First-principles data

At the B2GP-PLYP-D3(BJ)//ωB97X-D3(BJ) level, the gas-phase dissociative electron attachment e⁻ + ZnH(OEt) → Zn(OEt)⁻ + H (remark: not checked against measurements) shows a thermochemical threshold at 0 K of 1.71 eV.